Computed values

r2SCAN+D3(BJ) run on MgVI4 [R-3m], +3.6% uniaxial strain along [11-20], other dimensions held finished: ⟨dNN⟩ = 2.878 Å, shortest Mg nearest-neighbour distance = 2.898 Å, distance from magnesium to the furthest atom in its first coordination sphere = 2.950 Å